Simulation summary

Task: estimate the HSE06 on r2SCAN geometries result for an O atom (bonded to 1 In and 2 Ga at 1.83 to 2.35 Å) in InGaZnO4 (amorphous, quench rate = 3 K/ps) (pristine structure from quench run 4) (remark: such values missed their lab check; a learned potential made the glass).
Answer: ¹⁷O quadrupolar coupling constant C_Q 5.74 MHz